r2SCAN with HSE06's shift predicts that amorphous Si12Se88 (remark: a learned potential made the glass) has an optical constant n at 1550 nm of 2.457.
r2SCAN with HSE06's shift predicts that glassy Ge24Se50Te26 (remark: a learned potential made the glass) has an optical constant n at 1550 nm of 2.802.
r2SCAN with HSE06's shift gives amorphous Ge22Sb16Te62 (remark: a learned potential made the glass) an optical constant n at 1550 nm of 4.727.
r2SCAN with HSE06's shift predicts that amorphous Ge30As24Se31Te15 (remark: a learned potential made the glass) has an optical constant n at 1550 nm of 3.648.
r2SCAN with HSE06's shift gives glassy As22Ge17S37Se24 (remark: a learned potential made the glass) an optical constant n at 1550 nm of 2.410.
r2SCAN with HSE06's shift predicts that amorphous Ge18Ga5Te77 (remark: a learned potential made the glass) has an optical constant n at 1550 nm of 4.499.
r2SCAN with HSE06's shift gives glassy P11Se89 (remark: a learned potential made the glass) an optical constant n at 1550 nm of 2.643.
r2SCAN with HSE06's shift gives glassy Ge13Sb7Se80 (remark: a learned potential made the glass) an optical constant n at 1550 nm of 2.660.